Calculated properties

According to PBEsol, LaPdAgGa₂ [#119] (remark: without LO-TO splitting) has a highest zone-center phonon of 209 cm⁻¹.
According to SevenNet-l3i5 (machine-learned potential), scheelite lanthanum orthoniobate has a formation energy of -3.10 eV per atom.